{"formula": "triclinic Fe2W5MoS8", "sg": "P1, #1", "xc": "HSE06", "remark": "doubtful: it includes the strain energy of another functional's geometry", "alloy formation enthalpy from the P-1 parent compounds Mo3FeS4 and W3FeS4 [meV/atom]": -5.079}